When V12PtSi3 (Pmmm) is calculated with r2SCAN, the ε″ (interband, 3 eV) is 20 and the ε″ (interband, 5 eV) is 9.6.
We ran r2SCAN+rVV10 shifted to the HSE06 gap on BaSnTe3 (C2/m, monoclinic) and found that its theoretical absorption threshold measured from the band-gap energy is 0.28 eV, its E_onset (direct absorption, α = 10/μm) is 1.59 eV, its direct optical absorption coefficient α at λ = 589 nm is 24 per μm and its limiting efficiency of a 0.5-micrometre-thick solar cell based on the direct absorption spectrum is 24.6 %.